We ran HISS on monoclinic Cs4SiGeS6 (#8) (remark: doubtful: it includes the strain energy of another functional's geometry) and found that its E_mix (ref. Cs2SiS3 and Cs2GeS3, both C2/m) is 0.558 meV/atom.